| crystal | case | functional | result |
|---|---|---|---|
| α-cristobalite SiO<sub>2</sub> (101) with silanol number α<sub>OH</sub> = 4.9 nm⁻² (single silanols) | C atom (in a molecule with no bond to the surface; bonded to H and 2 C; one of 5 alike) of intact adsorbed benzaldehyde, adsorption density 0.61 nm⁻² | r2SCAN+rVV10 | C-H bond distance 1.08 Å; smallest bonded C–C distance 1.38 Å; maximum C–C bond length 1.40 Å; height above the topmost non-hydrogen atom of the adsorbate-free surface 1.6 Å |
| Ru(0001), with a quarter layer of O in hcp hollows (2×2) | C atom (bonded to H and 2 N) of intact adsorbed imidazole, coverage 0.99 per nm² | r2SCAN+rVV10 | C-H bond distance 1.08 Å; minimum C–N bond length 1.33 Å; longest C-N bond distance 1.34 Å; height above the topmost non-hydrogen atom of the adsorbate-free surface 1.7 Å |